Relaxed structures from a DFT study of these cases:
- a 2-atom Mn cluster on bare ZrN(100)
- a single Mn adatom on bare ZrN(100)
- a 3-atom Mn cluster on bare ZrN(100)
- a 4-atom Mn cluster on bare ZrN(100)
- a 5-atom Mn cluster on bare ZrN(100)
- a 6-atom Mn cluster on bare ZrN(100)

They can include metastable forms and reference structures, such as a clean host or a free molecule. Learned potentials proposed many of the starting structures, and made any amorphous part.

A slab (MnN52Zr52, net moment 4.5 μB), relaxed in r2SCAN+rVV10 with the first 52 atoms held:
105
Lattice="11.6696 0 0 0 11.6696 0 0 0 25.4" pbc="T T F"
N 0 0 2
Zr 2.244 0.449 2
N 4.488 0.898 2
Zr 6.732 1.346 2
N 8.977 1.795 2
Zr 11.221 2.244 2
N 1.795 2.693 2
Zr 4.04 3.142 2
N 6.284 3.591 2
Zr 8.528 4.04 2
N 10.772 4.488 2
Zr 1.346 4.937 2
N 3.591 5.386 2
Zr 5.835 5.835 2
N 8.079 6.284 2
Zr 10.323 6.732 2
N 0.898 7.181 2
Zr 3.142 7.63 2
N 5.386 8.079 2
Zr 7.63 8.528 2
N 9.874 8.977 2
Zr 0.449 9.425 2
N 2.693 9.874 2
Zr 4.937 10.323 2
N 7.181 10.772 2
Zr 9.425 11.221 2
Zr 0 0 4.289
N 2.244 0.449 4.289
Zr 4.488 0.898 4.289
N 6.732 1.346 4.289
Zr 8.977 1.795 4.289
N 11.221 2.244 4.289
Zr 1.795 2.693 4.289
N 4.04 3.142 4.289
Zr 6.284 3.591 4.289
N 8.528 4.04 4.289
Zr 10.772 4.488 4.289
N 1.346 4.937 4.289
Zr 3.591 5.386 4.289
N 5.835 5.835 4.289
Zr 8.079 6.284 4.289
N 10.323 6.732 4.289
Zr 0.898 7.181 4.289
N 3.142 7.63 4.289
Zr 5.386 8.079 4.289
N 7.63 8.528 4.289
Zr 9.874 8.977 4.289
N 0.449 9.425 4.289
Zr 2.693 9.874 4.289
N 4.937 10.323 4.289
Zr 7.181 10.772 4.289
N 9.425 11.221 4.289
N 0 0.006 6.608
Zr 2.246 0.448 6.579
N 4.494 0.898 6.608
Zr 6.737 1.355 6.572
N 8.976 1.799 6.637
Zr 11.212 2.249 6.572
N 1.792 2.69 6.608
Zr 4.045 3.144 6.58
N 6.287 3.592 6.637
Zr 8.528 4.04 6.64
N 10.768 4.488 6.637
Zr 1.341 4.935 6.58
N 3.594 5.389 6.608
Zr 5.843 5.83 6.572
N 8.08 6.28 6.637
Zr 10.318 6.724 6.572
N 0.892 7.181 6.608
Zr 3.14 7.631 6.579
N 5.386 8.073 6.608
Zr 7.633 8.522 6.58
N 9.877 8.973 6.608
Zr 0.449 9.427 6.578
N 2.693 9.874 6.6
Zr 4.936 10.321 6.579
N 7.179 10.775 6.608
Zr 9.423 11.226 6.58
Zr 4.484 0.888 8.776
Zr 1.804 2.688 8.777
N 8.528 4.039 8.835
Zr 3.583 5.391 8.777
Zr 0.902 7.191 8.776
Zr 5.376 8.083 8.776
Zr 9.88 8.985 8.777
Zr 2.693 9.874 8.774
Zr 7.176 10.764 8.777
Zr 0.01 11.666 8.776
N 2.242 0.447 8.923
N 6.717 1.319 8.862
Zr 8.981 1.762 8.852
N 11.248 2.228 8.862
N 4.041 3.141 8.93
Zr 6.25 3.586 8.852
Zr 10.806 4.493 8.852
N 1.345 4.938 8.93
N 5.807 5.851 8.862
Zr 8.074 6.317 8.852
N 10.339 6.76 8.862
N 3.144 7.632 8.923
N 7.629 8.526 8.93
N 0.451 9.423 8.923
N 4.936 10.326 8.923
N 9.427 11.223 8.93
Mn 8.528 4.04 10.875

A slab (MnN52Zr52, net moment 4.4 μB), relaxed in RPBE with the first 52 atoms held:
105
Lattice="11.6696 0 0 0 11.6696 0 0 0 25.4" pbc="T T F"
N 0 0 2
Zr 2.244 0.449 2
N 4.488 0.898 2
Zr 6.732 1.346 2
N 8.977 1.795 2
Zr 11.221 2.244 2
N 1.795 2.693 2
Zr 4.04 3.142 2
N 6.284 3.591 2
Zr 8.528 4.04 2
N 10.772 4.488 2
Zr 1.346 4.937 2
N 3.591 5.386 2
Zr 5.835 5.835 2
N 8.079 6.284 2
Zr 10.323 6.732 2
N 0.898 7.181 2
Zr 3.142 7.63 2
N 5.386 8.079 2
Zr 7.63 8.528 2
N 9.874 8.977 2
Zr 0.449 9.425 2
N 2.693 9.874 2
Zr 4.937 10.323 2
N 7.181 10.772 2
Zr 9.425 11.221 2
Zr 0 0 4.289
N 2.244 0.449 4.289
Zr 4.488 0.898 4.289
N 6.732 1.346 4.289
Zr 8.977 1.795 4.289
N 11.221 2.244 4.289
Zr 1.795 2.693 4.289
N 4.04 3.142 4.289
Zr 6.284 3.591 4.289
N 8.528 4.04 4.289
Zr 10.772 4.488 4.289
N 1.346 4.937 4.289
Zr 3.591 5.386 4.289
N 5.835 5.835 4.289
Zr 8.079 6.284 4.289
N 10.323 6.732 4.289
Zr 0.898 7.181 4.289
N 3.142 7.63 4.289
Zr 5.386 8.079 4.289
N 7.63 8.528 4.289
Zr 9.874 8.977 4.289
N 0.449 9.425 4.289
Zr 2.693 9.874 4.289
N 4.937 10.323 4.289
Zr 7.181 10.772 4.289
N 9.425 11.221 4.289
N 0 0.006 6.639
Zr 2.246 0.448 6.619
N 4.494 0.898 6.639
Zr 6.737 1.355 6.613
Zr 11.212 2.249 6.613
N 1.792 2.69 6.639
Zr 4.045 3.144 6.621
Zr 1.341 4.935 6.621
N 3.594 5.389 6.639
Zr 5.843 5.83 6.613
Zr 10.318 6.724 6.613
N 0.892 7.181 6.639
Zr 3.14 7.631 6.619
N 5.386 8.073 6.639
Zr 7.633 8.522 6.621
N 9.877 8.973 6.639
Zr 0.449 9.427 6.619
N 2.693 9.874 6.631
Zr 4.936 10.321 6.619
N 7.179 10.775 6.639
Zr 9.423 11.226 6.621
N 8.976 1.799 6.668
N 6.287 3.592 6.668
Zr 8.528 4.04 6.681
N 10.768 4.488 6.668
N 8.08 6.28 6.668
Zr 4.484 0.888 8.833
Zr 1.804 2.688 8.834
Zr 3.583 5.391 8.834
Zr 0.902 7.191 8.833
Zr 5.376 8.083 8.833
Zr 9.88 8.985 8.834
Zr 2.693 9.874 8.831
Zr 7.176 10.764 8.834
Zr 0.01 11.666 8.833
N 6.717 1.319 8.944
Zr 8.981 1.762 8.909
N 11.248 2.228 8.944
Zr 6.25 3.586 8.909
N 8.528 4.039 8.917
Zr 10.806 4.493 8.91
N 5.807 5.851 8.944
Zr 8.074 6.317 8.91
N 10.339 6.76 8.944
N 2.242 0.447 9.005
N 4.041 3.141 9.012
N 1.345 4.938 9.012
N 3.144 7.632 9.005
N 7.629 8.526 9.012
N 0.451 9.423 9.005
N 4.936 10.326 9.005
N 9.427 11.223 9.012
Mn 8.528 4.04 10.945

A slab (MnN52Zr52, net moment 4.3 μB), relaxed in PBEsol with the first 52 atoms held:
105
Lattice="11.6696 0 0 0 11.6696 0 0 0 25.4" pbc="T T F"
N 0 0 2
Zr 2.244 0.449 2
N 4.488 0.898 2
Zr 6.732 1.346 2
N 8.977 1.795 2
Zr 11.221 2.244 2
N 1.795 2.693 2
Zr 4.04 3.142 2
N 6.284 3.591 2
Zr 8.528 4.04 2
N 10.772 4.488 2
Zr 1.346 4.937 2
N 3.591 5.386 2
Zr 5.835 5.835 2
N 8.079 6.284 2
Zr 10.323 6.732 2
N 0.898 7.181 2
Zr 3.142 7.63 2
N 5.386 8.079 2
Zr 7.63 8.528 2
N 9.874 8.977 2
Zr 0.449 9.425 2
N 2.693 9.874 2
Zr 4.937 10.323 2
N 7.181 10.772 2
Zr 9.425 11.221 2
Zr 0 0 4.289
N 2.244 0.449 4.289
Zr 4.488 0.898 4.289
N 6.732 1.346 4.289
Zr 8.977 1.795 4.289
N 11.221 2.244 4.289
Zr 1.795 2.693 4.289
N 4.04 3.142 4.289
Zr 6.284 3.591 4.289
N 8.528 4.04 4.289
Zr 10.772 4.488 4.289
N 1.346 4.937 4.289
Zr 3.591 5.386 4.289
N 5.835 5.835 4.289
Zr 8.079 6.284 4.289
N 10.323 6.732 4.289
Zr 0.898 7.181 4.289
N 3.142 7.63 4.289
Zr 5.386 8.079 4.289
N 7.63 8.528 4.289
Zr 9.874 8.977 4.289
N 0.449 9.425 4.289
Zr 2.693 9.874 4.289
N 4.937 10.323 4.289
Zr 7.181 10.772 4.289
N 9.425 11.221 4.289
N 0 0.004 6.581
Zr 2.245 0.448 6.554
N 4.492 0.898 6.581
Zr 6.737 1.355 6.553
N 8.976 1.796 6.603
Zr 11.212 2.249 6.553
N 1.793 2.691 6.581
Zr 4.045 3.144 6.556
N 6.284 3.591 6.603
Zr 8.528 4.04 6.608
N 10.771 4.488 6.603
Zr 1.342 4.935 6.556
N 3.593 5.388 6.581
Zr 5.843 5.83 6.553
N 8.08 6.283 6.603
Zr 10.319 6.724 6.553
N 0.894 7.181 6.581
Zr 3.141 7.631 6.554
N 5.386 8.075 6.581
Zr 7.633 8.523 6.556
N 9.877 8.974 6.581
Zr 0.45 9.427 6.554
N 2.693 9.874 6.574
Zr 4.936 10.322 6.554
N 7.179 10.774 6.581
Zr 9.423 11.226 6.556
Zr 4.485 0.888 8.729
Zr 1.802 2.687 8.73
Zr 3.584 5.392 8.73
Zr 0.901 7.191 8.729
Zr 5.376 8.082 8.729
Zr 9.88 8.984 8.73
Zr 2.693 9.874 8.727
Zr 7.176 10.765 8.73
Zr 0.01 11.667 8.729
N 6.717 1.32 8.839
Zr 8.981 1.761 8.793
N 11.247 2.228 8.839
Zr 6.249 3.586 8.793
N 8.528 4.039 8.795
Zr 10.806 4.493 8.793
N 5.809 5.851 8.839
Zr 8.074 6.318 8.793
N 10.339 6.759 8.839
N 2.243 0.446 8.879
N 4.039 3.14 8.884
N 1.347 4.939 8.884
N 3.143 7.633 8.879
N 7.629 8.529 8.884
N 0.451 9.424 8.879
N 4.935 10.325 8.879
N 9.427 11.22 8.884
Mn 8.527 4.038 10.712

A slab (Mn2N52Zr52, net moment 8.8 μB), relaxed in r2SCAN+rVV10 with the first 52 atoms held:
106
Lattice="11.6696 0 0 0 11.6696 0 0 0 25.4" pbc="T T F"
N 0 0 2
Zr 2.244 0.449 2
N 4.488 0.898 2
Zr 6.732 1.346 2
N 8.977 1.795 2
Zr 11.221 2.244 2
N 1.795 2.693 2
Zr 4.04 3.142 2
N 6.284 3.591 2
Zr 8.528 4.04 2
N 10.772 4.488 2
Zr 1.346 4.937 2
N 3.591 5.386 2
Zr 5.835 5.835 2
N 8.079 6.284 2
Zr 10.323 6.732 2
N 0.898 7.181 2
Zr 3.142 7.63 2
N 5.386 8.079 2
Zr 7.63 8.528 2
N 9.874 8.977 2
Zr 0.449 9.425 2
N 2.693 9.874 2
Zr 4.937 10.323 2
N 7.181 10.772 2
Zr 9.425 11.221 2
Zr 0 0 4.289
N 2.244 0.449 4.289
Zr 4.488 0.898 4.289
N 6.732 1.346 4.289
Zr 8.977 1.795 4.289
N 11.221 2.244 4.289
Zr 1.795 2.693 4.289
N 4.04 3.142 4.289
Zr 6.284 3.591 4.289
N 8.528 4.04 4.289
Zr 10.772 4.488 4.289
N 1.346 4.937 4.289
Zr 3.591 5.386 4.289
N 5.835 5.835 4.289
Zr 8.079 6.284 4.289
N 10.323 6.732 4.289
Zr 0.898 7.181 4.289
N 3.142 7.63 4.289
Zr 5.386 8.079 4.289
N 7.63 8.528 4.289
Zr 9.874 8.977 4.289
N 0.449 9.425 4.289
Zr 2.693 9.874 4.289
N 4.937 10.323 4.289
Zr 7.181 10.772 4.289
N 9.425 11.221 4.289
Zr 2.248 0.46 6.572
N 4.486 0.906 6.649
Zr 6.722 1.354 6.574
N 8.975 1.794 6.615
Zr 11.227 2.253 6.573
N 1.795 2.694 6.617
Zr 4.034 3.147 6.63
N 6.279 3.59 6.648
Zr 8.528 4.039 6.581
N 10.777 4.489 6.648
Zr 1.352 4.932 6.63
N 3.591 5.385 6.617
Zr 5.828 5.826 6.573
N 8.08 6.285 6.615
Zr 10.334 6.725 6.574
N 0.9 7.173 6.649
Zr 3.138 7.619 6.572
N 5.383 8.081 6.606
Zr 7.632 8.532 6.576
N 9.875 8.968 6.606
Zr 0.448 9.413 6.577
N 2.693 9.874 6.611
Zr 4.938 10.335 6.578
N 7.181 10.78 6.606
Zr 9.424 11.217 6.576
N 0.003 11.668 6.606
Zr 8.982 1.783 8.781
N 4.025 3.153 8.818
N 1.361 4.926 8.818
Zr 8.074 6.296 8.781
Zr 5.401 8.107 8.773
Zr 9.866 8.977 8.777
Zr 2.693 9.874 8.78
Zr 7.19 10.772 8.777
Zr 11.655 11.642 8.773
N 2.227 0.421 8.88
Zr 4.5 0.869 8.865
N 6.747 1.335 8.871
N 11.202 2.212 8.88
Zr 1.748 2.624 8.872
Zr 6.321 3.589 8.863
N 8.528 4.04 8.938
Zr 10.735 4.49 8.863
Zr 3.638 5.455 8.872
N 5.854 5.866 8.88
N 10.309 6.744 8.871
Zr 0.886 7.21 8.865
N 3.159 7.657 8.88
N 7.637 8.53 8.924
N 0.446 9.417 8.929
N 4.94 10.332 8.929
N 9.418 11.218 8.924
Mn 3.878 3.248 10.865
Mn 1.507 4.832 10.865

A slab (Mn2N52Zr52, net moment 7.2 μB), relaxed in RPBE with the first 52 atoms held:
106
Lattice="11.6696 0 0 0 11.6696 0 0 0 25.4" pbc="T T F"
N 0 0 2
Zr 2.244 0.449 2
N 4.488 0.898 2
Zr 6.732 1.346 2
N 8.977 1.795 2
Zr 11.221 2.244 2
N 1.795 2.693 2
Zr 4.04 3.142 2
N 6.284 3.591 2
Zr 8.528 4.04 2
N 10.772 4.488 2
Zr 1.346 4.937 2
N 3.591 5.386 2
Zr 5.835 5.835 2
N 8.079 6.284 2
Zr 10.323 6.732 2
N 0.898 7.181 2
Zr 3.142 7.63 2
N 5.386 8.079 2
Zr 7.63 8.528 2
N 9.874 8.977 2
Zr 0.449 9.425 2
N 2.693 9.874 2
Zr 4.937 10.323 2
N 7.181 10.772 2
Zr 9.425 11.221 2
Zr 0 0 4.289
N 2.244 0.449 4.289
Zr 4.488 0.898 4.289
N 6.732 1.346 4.289
Zr 8.977 1.795 4.289
N 11.221 2.244 4.289
Zr 1.795 2.693 4.289
N 4.04 3.142 4.289
Zr 6.284 3.591 4.289
N 8.528 4.04 4.289
Zr 10.772 4.488 4.289
N 1.346 4.937 4.289
Zr 3.591 5.386 4.289
N 5.835 5.835 4.289
Zr 8.079 6.284 4.289
N 10.323 6.732 4.289
Zr 0.898 7.181 4.289
N 3.142 7.63 4.289
Zr 5.386 8.079 4.289
N 7.63 8.528 4.289
Zr 9.874 8.977 4.289
N 0.449 9.425 4.289
Zr 2.693 9.874 4.289
N 4.937 10.323 4.289
Zr 7.181 10.772 4.289
N 9.425 11.221 4.289
Zr 2.247 0.458 6.61
Zr 6.725 1.352 6.612
N 8.975 1.793 6.638
Zr 11.225 2.251 6.612
N 1.792 2.69 6.644
Zr 8.528 4.04 6.622
N 3.594 5.389 6.644
Zr 5.831 5.828 6.612
N 8.08 6.286 6.638
Zr 10.331 6.727 6.612
Zr 3.139 7.621 6.61
N 5.386 8.082 6.63
Zr 7.633 8.532 6.612
N 9.876 8.97 6.632
Zr 0.448 9.415 6.615
N 2.693 9.874 6.636
Zr 4.938 10.334 6.615
N 7.18 10.778 6.632
Zr 9.422 11.216 6.612
N 0 11.666 6.63
N 4.486 0.907 6.673
Zr 4.031 3.148 6.673
N 6.279 3.59 6.671
N 10.776 4.489 6.671
Zr 1.355 4.931 6.673
N 0.9 7.172 6.673
Zr 8.98 1.778 8.832
Zr 8.075 6.301 8.832
Zr 5.405 8.11 8.824
Zr 9.865 8.979 8.829
Zr 2.693 9.874 8.829
Zr 7.191 10.77 8.829
Zr 11.651 11.638 8.823
Zr 4.5 0.861 8.902
Zr 1.734 2.607 8.918
N 4.052 3.134 8.917
Zr 6.329 3.596 8.903
Zr 10.727 4.483 8.903
N 1.334 4.945 8.917
Zr 3.652 5.472 8.918
Zr 0.886 7.218 8.902
N 2.224 0.415 8.962
N 6.742 1.337 8.963
N 11.195 2.209 8.963
N 8.528 4.039 9.027
N 5.86 5.87 8.963
N 10.314 6.742 8.963
N 3.162 7.664 8.962
N 7.639 8.533 9.001
N 0.446 9.419 9.011
N 4.94 10.329 9.011
N 9.417 11.216 9.001
Mn 3.796 3.303 10.835
Mn 1.59 4.775 10.836

A slab (Mn2N52Zr52, net moment 6.6 μB), relaxed in PBEsol with the first 52 atoms held:
106
Lattice="11.6696 0 0 0 11.6696 0 0 0 25.4" pbc="T T F"
N 0 0 2
Zr 2.244 0.449 2
N 4.488 0.898 2
Zr 6.732 1.346 2
N 8.977 1.795 2
Zr 11.221 2.244 2
N 1.795 2.693 2
Zr 4.04 3.142 2
N 6.284 3.591 2
Zr 8.528 4.04 2
N 10.772 4.488 2
Zr 1.346 4.937 2
N 3.591 5.386 2
Zr 5.835 5.835 2
N 8.079 6.284 2
Zr 10.323 6.732 2
N 0.898 7.181 2
Zr 3.142 7.63 2
N 5.386 8.079 2
Zr 7.63 8.528 2
N 9.874 8.977 2
Zr 0.449 9.425 2
N 2.693 9.874 2
Zr 4.937 10.323 2
N 7.181 10.772 2
Zr 9.425 11.221 2
Zr 0 0 4.289
N 2.244 0.449 4.289
Zr 4.488 0.898 4.289
N 6.732 1.346 4.289
Zr 8.977 1.795 4.289
N 11.221 2.244 4.289
Zr 1.795 2.693 4.289
N 4.04 3.142 4.289
Zr 6.284 3.591 4.289
N 8.528 4.04 4.289
Zr 10.772 4.488 4.289
N 1.346 4.937 4.289
Zr 3.591 5.386 4.289
N 5.835 5.835 4.289
Zr 8.079 6.284 4.289
N 10.323 6.732 4.289
Zr 0.898 7.181 4.289
N 3.142 7.63 4.289
Zr 5.386 8.079 4.289
N 7.63 8.528 4.289
Zr 9.874 8.977 4.289
N 0.449 9.425 4.289
Zr 2.693 9.874 4.289
N 4.937 10.323 4.289
Zr 7.181 10.772 4.289
N 9.425 11.221 4.289
Zr 2.247 0.458 6.547
Zr 11.224 2.251 6.55
Zr 5.832 5.828 6.55
Zr 3.139 7.621 6.548
Zr 7.635 8.533 6.548
Zr 9.421 11.215 6.548
N 4.485 0.905 6.609
Zr 6.724 1.352 6.552
N 8.975 1.793 6.581
N 1.79 2.687 6.582
Zr 4.028 3.15 6.6
N 6.281 3.591 6.608
Zr 8.528 4.039 6.557
N 10.774 4.488 6.608
Zr 1.358 4.929 6.6
N 3.597 5.392 6.582
N 8.081 6.286 6.58
Zr 10.332 6.728 6.552
N 0.901 7.174 6.609
N 5.388 8.084 6.575
N 9.876 8.971 6.576
Zr 0.448 9.414 6.55
N 2.693 9.874 6.578
Zr 4.938 10.334 6.551
N 7.179 10.777 6.576
N 11.668 11.665 6.575
Zr 8.979 1.778 8.728
Zr 8.076 6.301 8.728
Zr 5.407 8.112 8.722
Zr 9.865 8.976 8.727
Zr 2.693 9.874 8.726
Zr 7.19 10.773 8.727
Zr 11.649 11.636 8.722
N 2.221 0.41 8.846
Zr 4.498 0.862 8.788
N 11.191 2.204 8.848
Zr 1.725 2.594 8.807
N 4.059 3.129 8.795
Zr 6.327 3.597 8.788
Zr 10.729 4.482 8.788
N 1.327 4.95 8.795
Zr 3.661 5.484 8.807
N 5.865 5.875 8.848
Zr 0.888 7.217 8.787
N 3.165 7.668 8.846
N 6.739 1.338 8.856
N 8.528 4.039 8.896
N 10.317 6.741 8.856
N 7.64 8.533 8.878
N 0.447 9.417 8.885
N 4.939 10.332 8.885
N 9.416 11.215 8.878
Mn 3.746 3.337 10.611
Mn 1.641 4.74 10.612

A slab (Mn3N52Zr52, net moment 13.7 μB), relaxed in r2SCAN+rVV10 with the first 52 atoms held:
107
Lattice="11.6696 0 0 0 11.6696 0 0 0 25.4" pbc="T T F"
N 0 0 2
Zr 2.244 0.449 2
N 4.488 0.898 2
Zr 6.732 1.346 2
N 8.977 1.795 2
Zr 11.221 2.244 2
N 1.795 2.693 2
Zr 4.04 3.142 2
N 6.284 3.591 2
Zr 8.528 4.04 2
N 10.772 4.488 2
Zr 1.346 4.937 2
N 3.591 5.386 2
Zr 5.835 5.835 2
N 8.079 6.284 2
Zr 10.323 6.732 2
N 0.898 7.181 2
Zr 3.142 7.63 2
N 5.386 8.079 2
Zr 7.63 8.528 2
N 9.874 8.977 2
Zr 0.449 9.425 2
N 2.693 9.874 2
Zr 4.937 10.323 2
N 7.181 10.772 2
Zr 9.425 11.221 2
Zr 0 0 4.289
N 2.244 0.449 4.289
Zr 4.488 0.898 4.289
N 6.732 1.346 4.289
Zr 8.977 1.795 4.289
N 11.221 2.244 4.289
Zr 1.795 2.693 4.289
N 4.04 3.142 4.289
Zr 6.284 3.591 4.289
N 8.528 4.04 4.289
Zr 10.772 4.488 4.289
N 1.346 4.937 4.289
Zr 3.591 5.386 4.289
N 5.835 5.835 4.289
Zr 8.079 6.284 4.289
N 10.323 6.732 4.289
Zr 0.898 7.181 4.289
N 3.142 7.63 4.289
Zr 5.386 8.079 4.289
N 7.63 8.528 4.289
Zr 9.874 8.977 4.289
N 0.449 9.425 4.289
Zr 2.693 9.874 4.289
N 4.937 10.323 4.289
Zr 7.181 10.772 4.289
N 9.425 11.221 4.289
N 0 0 6.612
Zr 2.246 0.463 6.573
N 4.489 0.903 6.645
Zr 6.728 1.344 6.574
N 8.98 1.792 6.608
Zr 11.234 2.24 6.575
N 1.807 2.698 6.643
Zr 4.045 3.149 6.626
N 6.283 3.591 6.618
Zr 8.522 4.042 6.568
N 10.776 4.49 6.607
Zr 1.359 4.932 6.57
N 3.596 5.387 6.618
Zr 5.835 5.835 6.614
N 8.073 6.283 6.617
Zr 10.31 6.738 6.569
N 0.894 7.179 6.607
Zr 3.148 7.628 6.568
N 5.387 8.079 6.618
Zr 7.625 8.521 6.626
N 9.863 8.971 6.642
Zr 0.435 9.429 6.575
N 2.69 9.878 6.608
Zr 4.941 10.326 6.574
N 7.18 10.767 6.645
Zr 9.424 11.207 6.573
Zr 0 -0.001 8.777
Zr 4.484 0.872 8.843
Zr 9.002 1.786 8.771
Zr 1.774 2.687 8.846
N 4.053 3.165 8.847
Zr 10.788 4.481 8.769
N 5.835 5.835 8.802
Zr 0.881 7.189 8.769
N 7.617 8.505 8.847
Zr 9.895 8.981 8.846
Zr 2.667 9.884 8.771
Zr 7.186 10.797 8.843
N 2.234 0.445 8.881
N 6.761 1.327 8.888
N 11.234 2.237 8.919
Zr 6.348 3.547 8.857
N 8.561 4.017 8.888
N 1.327 4.952 8.878
Zr 3.533 5.433 8.857
Zr 8.136 6.237 8.857
N 10.343 6.718 8.879
N 3.109 7.652 8.888
Zr 5.322 8.123 8.857
N 0.435 9.432 8.919
N 4.909 10.342 8.888
N 9.436 11.225 8.882
Mn 4.229 3.438 10.897
Mn 5.835 5.835 10.863
Mn 7.441 8.231 10.897

A slab (Mn3N52Zr52, net moment 3.4 μB), relaxed in r2SCAN+rVV10 with the first 52 atoms held:
107
Lattice="11.6696 0 0 0 11.6696 0 0 0 25.4" pbc="T T F"
N 0 0 2
Zr 2.244 0.449 2
N 4.488 0.898 2
Zr 6.732 1.346 2
N 8.977 1.795 2
Zr 11.221 2.244 2
N 1.795 2.693 2
Zr 4.04 3.142 2
N 6.284 3.591 2
Zr 8.528 4.04 2
N 10.772 4.488 2
Zr 1.346 4.937 2
N 3.591 5.386 2
Zr 5.835 5.835 2
N 8.079 6.284 2
Zr 10.323 6.732 2
N 0.898 7.181 2
Zr 3.142 7.63 2
N 5.386 8.079 2
Zr 7.63 8.528 2
N 9.874 8.977 2
Zr 0.449 9.425 2
N 2.693 9.874 2
Zr 4.937 10.323 2
N 7.181 10.772 2
Zr 9.425 11.221 2
Zr 0 0 4.289
N 2.244 0.449 4.289
Zr 4.488 0.898 4.289
N 6.732 1.346 4.289
Zr 8.977 1.795 4.289
N 11.221 2.244 4.289
Zr 1.795 2.693 4.289
N 4.04 3.142 4.289
Zr 6.284 3.591 4.289
N 8.528 4.04 4.289
Zr 10.772 4.488 4.289
N 1.346 4.937 4.289
Zr 3.591 5.386 4.289
N 5.835 5.835 4.289
Zr 8.079 6.284 4.289
N 10.323 6.732 4.289
Zr 0.898 7.181 4.289
N 3.142 7.63 4.289
Zr 5.386 8.079 4.289
N 7.63 8.528 4.289
Zr 9.874 8.977 4.289
N 0.449 9.425 4.289
Zr 2.693 9.874 4.289
N 4.937 10.323 4.289
Zr 7.181 10.772 4.289
N 9.425 11.221 4.289
N 11.668 0.003 6.604
Zr 2.249 0.455 6.571
N 4.49 0.89 6.605
Zr 6.729 1.334 6.574
N 8.977 1.795 6.61
Zr 11.224 2.257 6.574
N 1.793 2.701 6.605
Zr 4.035 3.136 6.571
N 6.285 3.588 6.604
Zr 8.531 4.047 6.569
N 10.768 4.5 6.64
Zr 1.336 4.942 6.572
N 3.589 5.385 6.611
Zr 5.837 5.84 6.57
N 8.077 6.283 6.613
Zr 10.317 6.738 6.63
N 0.892 7.182 6.64
Zr 3.142 7.63 6.579
N 5.392 8.078 6.64
Zr 7.636 8.522 6.63
N 9.876 8.978 6.613
Zr 0.447 9.42 6.57
N 2.694 9.875 6.611
Zr 4.947 10.318 6.572
N 7.186 10.761 6.64
Zr 9.422 11.213 6.569
Zr 0.018 0.032 8.765
Zr 4.48 0.896 8.771
Zr 8.977 1.795 8.772
Zr 1.803 2.695 8.771
Zr 6.266 3.559 8.765
Zr 10.783 4.452 8.847
Zr 3.594 5.371 8.772
N 10.317 6.736 8.823
Zr 0.942 7.184 8.848
Zr 5.341 8.076 8.848
N 7.636 8.524 8.823
Zr 2.69 9.889 8.772
Zr 7.17 10.809 8.847
N 2.254 0.454 8.912
N 6.729 1.339 8.92
N 11.224 2.252 8.92
N 4.03 3.136 8.911
N 8.507 4.005 8.872
N 1.359 4.926 8.872
N 5.81 5.798 8.872
Zr 8.014 6.192 8.857
N 3.142 7.63 8.93
Zr 9.939 9.068 8.857
N 0.474 9.462 8.872
N 4.925 10.335 8.872
N 9.446 11.255 8.872
Mn 10.149 6.85 10.757
Mn 7.803 8.409 10.757
Mn 8.938 7.573 12.82

A slab (Mn3N52Zr52, net moment 13.7 μB), relaxed in r2SCAN+rVV10 with the first 52 atoms held:
107
Lattice="11.6696 0 0 0 11.6696 0 0 0 25.4" pbc="T T F"
N 0 0 2
Zr 2.244 0.449 2
N 4.488 0.898 2
Zr 6.732 1.346 2
N 8.977 1.795 2
Zr 11.221 2.244 2
N 1.795 2.693 2
Zr 4.04 3.142 2
N 6.284 3.591 2
Zr 8.528 4.04 2
N 10.772 4.488 2
Zr 1.346 4.937 2
N 3.591 5.386 2
Zr 5.835 5.835 2
N 8.079 6.284 2
Zr 10.323 6.732 2
N 0.898 7.181 2
Zr 3.142 7.63 2
N 5.386 8.079 2
Zr 7.63 8.528 2
N 9.874 8.977 2
Zr 0.449 9.425 2
N 2.693 9.874 2
Zr 4.937 10.323 2
N 7.181 10.772 2
Zr 9.425 11.221 2
Zr 0 0 4.289
N 2.244 0.449 4.289
Zr 4.488 0.898 4.289
N 6.732 1.346 4.289
Zr 8.977 1.795 4.289
N 11.221 2.244 4.289
Zr 1.795 2.693 4.289
N 4.04 3.142 4.289
Zr 6.284 3.591 4.289
N 8.528 4.04 4.289
Zr 10.772 4.488 4.289
N 1.346 4.937 4.289
Zr 3.591 5.386 4.289
N 5.835 5.835 4.289
Zr 8.079 6.284 4.289
N 10.323 6.732 4.289
Zr 0.898 7.181 4.289
N 3.142 7.63 4.289
Zr 5.386 8.079 4.289
N 7.63 8.528 4.289
Zr 9.874 8.977 4.289
N 0.449 9.425 4.289
Zr 2.693 9.874 4.289
N 4.937 10.323 4.289
Zr 7.181 10.772 4.289
N 9.425 11.221 4.289
N 0 0.001 6.588
Zr 2.24 0.449 6.617
N 4.484 0.895 6.648
Zr 6.728 1.35 6.576
N 8.976 1.796 6.639
Zr 11.226 2.24 6.627
N 1.796 2.692 6.63
Zr 4.03 3.132 6.576
N 6.282 3.591 6.609
Zr 8.534 4.036 6.572
Zr 1.344 4.93 6.576
N 3.588 5.389 6.611
Zr 5.837 5.835 6.576
N 8.085 6.278 6.609
Zr 10.328 6.732 6.573
N 0.897 7.182 6.647
Zr 3.136 7.643 6.574
N 5.386 8.083 6.605
Zr 7.636 8.523 6.577
N 9.879 8.973 6.639
Zr 0.451 9.432 6.625
N 2.691 9.877 6.63
Zr 4.923 10.327 6.574
N 7.179 10.772 6.612
Zr 9.432 11.223 6.568
N 10.774 4.486 6.651
N 2.249 0.452 8.803
Zr 8.926 1.8 8.847
N 11.22 2.244 8.84
Zr 6.277 3.604 8.779
Zr 3.609 5.403 8.776
Zr 8.07 6.276 8.779
Zr 5.405 8.069 8.775
Zr 9.835 8.954 8.846
N 0.449 9.425 8.841
Zr 7.182 10.764 8.78
Zr 11.592 11.655 8.848
Zr 4.525 0.906 8.855
N 6.727 1.348 8.932
Zr 1.835 2.742 8.891
N 4.051 3.16 8.888
N 8.512 4.053 8.879
Zr 10.759 4.504 8.854
N 1.361 4.962 8.894
N 5.841 5.833 8.926
N 10.312 6.711 8.884
Zr 0.906 7.16 8.85
N 3.169 7.619 8.885
N 7.63 8.524 8.929
Zr 2.746 9.846 8.892
N 4.95 10.31 8.885
N 9.382 11.209 8.851
Mn 2.022 0.406 10.849
Mn 11.389 2.084 10.901
Mn 0.545 9.639 10.901
